With r²SCAN+rVV10 shifted to the HSE06 gap, we obtain for C8H12Cl4FeN6 (space group P-1) a principal refractive index at 589 nm (64° from a) of 0.04, a n at 589 nm along the indicatrix axis 30° from the crystallographic c axis of 1.84 and a principal refractive index at 589 nm (32° from a) of 2.14.